DFT results

At the BEEF-vdW on rescaled rev-vdW-DF2 geometries level, an atomic O adlayer on the Sc-terminated ScSi(010) surface (axes c < a < b, 5.2 O atoms/nm²) (remark: the same calculation in rev-vdW-DF2 missed its lab check on pure metals) shows an integral adsorption energy per O atom relative to gaseous H2O − H2, negative if exothermic of -1.58 eV.